transition-state theory on rev-vdW-DF2//r2SCAN+rVV10 (no better than guessing on published processes) gives the initial uptake of MoCl5 after the inhibitor pyrrole (100 Pa; a layer with a one-molecule gap in each cell wherever it stays) on clean W(110) vs. a-Si3N4, σ(NH2) = 4.3 nm⁻², σ(NH) = 4.3 nm⁻² (precursor pressure at the surface 10 Pa) (remark: this method missed its lab check on sticking probabilities; first steps on ideal surfaces, not a film's selectivity; one patch of a glass that a learned potential made; the slab has a lower form; this approach missed its lab check on selectivity; uptake on Si3N4 is rough; uptake on W(110) is rough) a log10 of the uptake rate on W(110) over that on Si3N4 (250 °C) of 0.0 and a log10 of the uptake rate on W(110) over that on Si3N4 (400 °C) of 0.5.